DFT results

| Crystal | Space group | Case | Method | Result |
|---|---|---|---|---|
| Cu$_{2}$InAlO$_{4}$ | R$\bar{3}$m, #166 | Ge incorporated on the Al sublattice (GeAl), 1 out of 4 | r2SCAN | lattice constant a 3.103 Å; lattice constant c 34.80 Å; mean distance from the doped site to its 6 nearest neighbours 2.092 Å; change in volume per atom 2.570 % |
| Si2CGe | R3m | - | LDA | lattice constant a 3.323 Å; lattice constant c 18.01 Å |
| Ag$_{3}$Br$_{2}$I | I4/mmm, #139 | - | PBEsol | lattice constant a 4.115 Å; lattice constant c 17.18 Å; density 6.967 g/cm³; mean distance to the nearest neighbour 2.811 Å; shortest distance between two atoms 2.762 Å |
| Cu3AsSe4 | I-42m | Zn substituting for Cu (site 2 of 2), 8.33% Zn | PBE | lattice constant a 5.663 Å; lattice constant c 11.23 Å; mean distance from the doped site to its 4 nearest neighbours 2.504 Å; change in volume per atom 1.211 % |
| Al$_{5}$P$_{4}$As | R3m, #160 | - | LDA | lattice constant a 3.877 Å; lattice constant c 47.48 Å; density 2.690 g/cm³; mean distance to the nearest neighbour 2.363 Å; shortest distance between two atoms 2.356 Å |
| InGaAsSb | P3m1, #156 | Sn incorporated on the Sb sublattice (SnSb), 25% Sn substitution | PBE | lattice constant a 4.323 Å; lattice constant c 7.370 Å; mean distance from the doped site to its 4 nearest neighbours 2.748 Å; change in volume per atom -0.726 % |
| WMo$_{3}$S$_{6}$Se$_{2}$ | P3m1, #156 | - | PBE+D3(BJ) | lattice constant a 3.180 Å; lattice constant c 24.51 Å |
| SrCuOS | Pm, #6 | - | LDA | lattice constant a 6.376 Å; lattice constant b 3.370 Å; lattice constant c 6.408 Å |